Compound & Symmetry & Case & Method & Result \\
\hline
Y$_4$RhC$_2$O & #194 & - & r2SCAN meta-GGA & density 6.07 g/cc; E$_{compound}$ − E$_{competing}$ phases 131 meV per atom; atomisation energy per atom 6.18 eV atom⁻¹; density of states at the Fermi energy 0.14 per eV per atom \\
Tl$_2$AgSbSe$_4$ & #160 & - & HSE06 hybrid DFT & calculated band gap 0.00 eV \\
thallium(III) fluoride & #176 & - & HSE06 hybrid DFT & net magnetization 0.00 Bohr magnetons per atom \\
NaNi$_3$O$_6$ & #12 & - & r2SCAN+U & formation energy per atom -1.04 eV atom⁻¹ \\
Rb$_2$NiMnBr$_6$ & #225 & compare: mixture & RPBE against the same mixture & E$_{RPBE}$(compound) − E$_{RPBE}$(competing-phase mixture) 51 meV per atom \\
neodymium pyrogermanate & #12 & - & the learned potential PET-OMat & energy above the crystal of the most stable alternative structure found, with both relaxed and evaluated by a machine-learned potential 85 meV per atom \\
SrRuSbO6 & P312 & - & r2SCAN meta-GGA & maximum atomic magnetic moment μ$_{max}$ 1.57 μ_B; magnetic polarization J 0.00 T; energy by which FM order is favored over the best competing order -24.7 meV per magnetic atom \\
ZrNiGe & #62 & - & r2SCAN meta-GGA & shear modulus 90 GPa; Young's modulus 228 GPa \\